Calculated properties

| crystal | symmetry | method | remark | result |
|---|---|---|---|---|
| Cu₅S₄ | No. 121 | r²SCAN | - | resistivity times mean free path 13.8 10⁻¹⁶ Ω m²; resistivity times mean free path, along the best axis 13.2 10⁻¹⁶ Ω m²; resistivity times mean free path, along the worst axis 15.2 10⁻¹⁶ Ω m²; spin polarisation of the current, negative for the minority spin 0.00 % |
| 2H-TaS₂ | No. 194 | r²SCAN+rVV10 | the magnetic order is undecided | largest atomic moment 0.30 μB; magnetisation 0.13 T; size of the spin polarisation at Fermi level 46 %; lead of parallel spins over the best other order 2 meV per magnetic atom |